Calculated properties

Q: What does SCAN give for FeIr6Pt in P4/mmm?
A: The density of states within about 0.2 eV of the Fermi level is 1.035 states/eV per atom, the spin polarisation near the Fermi level is 12.82 % and the largest spin moment on one atom is 3.209 μB.

Task: estimate the DFT (PBE) result for Ti3NiSi4 in Pmm2.
Answer: lattice constant a 3.644 Å, lattice constant b 6.833 Å, lattice constant c 4.598 Å, density 4.564 g/cm³, mean distance to the nearest neighbour 2.464 Å and shortest distance from Ti to its first shell of neighbours 2.517 Å

Task: estimate the DFT-LDA result for Zn4WO7 in F-43m (-1% (111) biaxial strain).
Answer: mean in-plane stress, positive in tension -2.404 GPa

Task: estimate the r²SCAN+rVV10 result for zinc-blende SiGe.
Answer: volume 21.3 Å³/atom

Task: estimate the HSE06@PBE result for RbSr2AsI2 in P-6m2.
Answer: calculated band gap 1.51 eV

Q: What does PBE0@PBE give for a free-standing 2D crystal of As2Te3 (isotropic in-plane strain of -0.8%)?
A: The ionization energy is 5.14 eV.

Q: What does DFT (PBE) give for beta-WSi2 (under biaxial strain of +2.4% in the (0001) plane, other dimensions fixed)?
A: The lowest optical phonon at the zone centre (negative if imaginary) is 132.8 cm⁻¹.

Task: estimate the DFT (r2SCAN) result for ZrSc3N4 in Pm-3m (remark: without LO-TO splitting).
Answer: highest zone-center phonon frequency 542 cm-1

Q: What does PET-OMAD-S (machine-learned potential) give for Pb2MgS2Se in P3m1?
A: The volume is 23.8 Å³/atom.

Q: What does rVV10 give for WReS2Te2 in P3m1?
A: The volume is 22.2 Å³/atom.

Task: estimate the DFT (PBE) result for Na2In3Sn2Pb in Pmmm.
Answer: lattice constant a 4.674 Å, lattice constant b 4.798 Å, lattice constant c 9.616 Å, density 6.431 g/cm³ and mean distance to the nearest neighbour 3.334 Å

Task: estimate the DFT (r2SCAN) result for α-Ti3C2Si.
Answer: density of states within about 0.4 eV of the Fermi level 0.298 states/eV per atom